1. GaIr<sub>2</sub>TiLa in #119: r²SCAN computed band gap 0.00 eV
2. Zn<sub>2</sub>Cu<sub>7</sub>Ca<sub>3</sub> in #12: r²SCAN lattice constant a 8.998 Å, lattice constant b 5.195 Å, lattice constant c 8.871 Å